Simulation summary

[GGA-PBEsol] Hf2Pt2AlSb (space group I-42d), (110)-oriented surface, thickness t = 8.8 Å: surface energy σ = 1.95 J/m2
[r²SCAN] BaLaAl2Ge2 (space group P-3m1), neutral La vacancy, 54 atoms per supercell, pure elements as reference (remark: doubtful): ΔEf = 3.66 eV